DFT results

Calculations on the reaction Co(acac)* + Hacac(g) → Co(acac)2* + 0.5 H2(g) at the added Co atom (originally bonded to 3 Co) on Co(0001) with an adatom (1.31 nm² cell) with RPBE//r2SCAN+rVV10 (remark: not checked against measurements; a state may be metastable; crowded by its periodic images) yield a ΔE_rxn for the ligand-uptake step of 1.84 eV.
Calculations on the reaction Sn(CH3)3* + F* + Al(CH3)3(g) → Sn(CH3)4* + AlF(CH3)2(g) at a top Sn atom (originally bonded to 6 F) on (001) facet of SnF₄ (lateral cell area of 1.65 nm²) with r2SCAN+rVV10 (remark: not checked against measurements; a state is an ion pair, not a neutral adsorbed molecule; a state may be metastable) yield a ΔE_rxn for the ligand-uptake step of -0.76 eV.
Calculations on the reaction Co* + Cl* + Hhfac(g) → Co(hfac)* + HCl(g) at a top Co atom (originally bonded to 5 Cl) on (101̄4) facet of CoCl₂ (lateral cell area of 1.49 nm²) with ωB97M-V//r2SCAN+rVV10 (remark: not checked against measurements) yield a ΔE_rxn for the ligand-uptake step of 0.32 eV.
Calculations on the reaction HfCl* + F* + SiCl4(g) → HfCl2* + SiFCl3(g) at a top Hf atom (originally bonded to 5 F and 1 O) on a-HfO₂ with an areal fluorine density of 6.7×10¹⁴ cm⁻² (lateral cell area of 1.19 nm²) with rev-vdW-DF2//r2SCAN+rVV10 (remark: not checked against measurements; a state may be metastable; one patch of a glass that a learned potential made; the surface is metastable, as it has a lower form) yield a ΔE_rxn for the ligand-uptake step of -0.22 eV.
With r2SCAN+rVV10, we obtain for the reaction Ga* + CO(g) → Ga(CO)* at a top Ga atom (originally bonded to 3 F and 2 O) on surface-fluorinated β-Ga₂O₃(010), 11.6 F nm⁻² (lateral cell area of 1.37 nm²) (remark: not checked against measurements; the surface is metastable, as it has a lower form) a ΔE_rxn for the ligand-uptake step of -0.84 eV.
Calculations on the reaction Y* + pyridine(g) → Y(py)* (py = pyridine) at a top Y atom (originally bonded to 8 F) on (010) facet of YF₃ (lateral cell area of 1.66 nm²) with rev-vdW-DF2//r2SCAN+rVV10 (remark: not checked against measurements) yield a ΔE_rxn for the ligand-uptake step of -1.00 eV.
With RPBE//r2SCAN+rVV10, we obtain for the reaction Al* + F* + HBr(g) → AlBr* + HF(g) at a top Al atom (originally bonded to 2 O and 2 F) on amorphous Al2O3 with 7.2 F per nm² (1.11 nm² cell) (remark: not checked against measurements; one patch of a glass that a learned potential made; the surface is metastable, as it has a lower form) a ΔE_rxn for the ligand-uptake step of 0.33 eV.
With rev-vdW-DF2//r2SCAN+rVV10, we obtain for the reaction Zr(CH3)* + F* + CH4(g) → Zr(CH3)2* + HF(g) at a top Zr atom (originally bonded to 6 F) on β-ZrF₄ (100) facet (lateral cell area of 1.54 nm²) (remark: not checked against measurements) a ΔE_rxn for the ligand-uptake step of 2.54 eV.
Calculations on the reaction Si* + F* + HNMe2(g) → Si(NMe2)* + HF(g) at a top Si atom (originally bonded to 3 O and 1 F) on a-SiO₂ with an areal fluorine density of 4.1×10¹⁴ cm⁻² (lateral cell area of 1.45 nm²) with rev-vdW-DF2//r2SCAN+rVV10 (remark: not checked against measurements; a state may be metastable; one patch of a glass that a learned potential made) yield a ΔE_rxn for the ligand-uptake step of 0.67 eV.
Calculations on the reaction Ni(OH)* + Cl* + H2O(g) → Ni(OH)2* + HCl(g) at a top Ni atom (originally bonded to 5 Cl) on (101̄4) facet of NiCl₂ (lateral cell area of 1.44 nm²) with rev-vdW-DF2//r2SCAN+rVV10 (remark: not checked against measurements) yield a ΔE_rxn for the ligand-uptake step of 0.50 eV.
Calculations on the reaction Y* + F* + CH4(g) → Y(CH3)* + HF(g) at a top Y atom (originally bonded to 3 O and 3 F) on surface-fluorinated bixbyite Y₂O₃(111) (F coverage: 3.1 atoms/nm²) (lateral cell area of 1.94 nm²) with HSE06-D3(BJ)//r2SCAN+rVV10 (remark: not checked against measurements) yield a ΔE_rxn for the ligand-uptake step of 2.88 eV.
With ωB97M-V//r2SCAN+rVV10, we obtain for the reaction Zr* + CO(g) → Zr(CO)* at a top Zr atom (originally bonded to 6 F) on β-ZrF₄ (1̄11) facet (lateral cell area of 1.80 nm²) (remark: not checked against measurements) a ΔE_rxn for the ligand-uptake step of -0.21 eV.
Calculations on the reaction AlH2* + F* + H2(g) → AlH3* + HF(g) at the added Al atom (originally bonded to 5 F) on AlF₃/α-AlF₃(011̄2) with one AlF₃ unit added (lateral cell area of 1.92 nm²) with rev-vdW-DF2//r2SCAN+rVV10 (remark: not checked against measurements; a state may be metastable) yield a ΔE_rxn for the ligand-uptake step of 2.20 eV.
With RPBE//r2SCAN+rVV10, we obtain for the reaction Hf* + F* + Al(CH3)3(g) → Hf(CH3)* + AlF(CH3)2(g) at a top Hf atom (originally bonded to 6 F) on amorphous HfOF2 (1.39 nm² cell) (remark: not checked against measurements; one site of one small amorphous model) a ΔE_rxn for the ligand-uptake step of 0.33 eV.
Calculations on the reaction InCl* + F* + SiCl4(g) → InCl2* + SiFCl3(g) at a top In atom (originally bonded to 3 O and 3 F) on surface-fluorinated bixbyite In₂O₃(111) (F coverage: 3.4 atoms/nm²) (lateral cell area of 1.78 nm²) with RPBE//r2SCAN+rVV10 (remark: not checked against measurements; a state may be metastable) yield a ΔE_rxn for the ligand-uptake step of -0.58 eV.
Calculations on the reaction Ca* + F* + HBr(g) → CaBr* + HF(g) at a top Ca atom (originally bonded to 7 F) on (111) facet of CaF₂ (lateral cell area of 1.52 nm²) with rev-vdW-DF2//r2SCAN+rVV10 (remark: not checked against measurements) yield a ΔE_rxn for the ligand-uptake step of -0.15 eV.